Simulation summary

Crystal & Case & Method & Remark & ¹⁷O C_Q [MHz] \\
\hline
InGaZnO$_{4}$ in the amorphous phase & O atom (bonded to 1 In, 1 Ga and 1 Zn; 2.87 Å from the defect) at an O vacancy holding one H (charge +1; as H on metal; the missing O was bonded to 1 In, 2 Ga and 1 Zn; nearest metals Zn at 2.0 Å, Ga at 2.2 Å, In at 2.3 Å, Zn at 3.3 Å and Ga at 3.4 Å) & HSE06 on r²SCAN geometries & such values missed their lab check; a learned potential made the glass; includes a lasting rearrangement of the glass & 5.71 \\